DFT results

SnGeO4 in I4_1md, no. 109 / LDA / volume 10.4 Å³ per atom
RuGe2 in Fm-3m, (111) surface, 6.8 Å film / PBEsol / work function 4.69 eV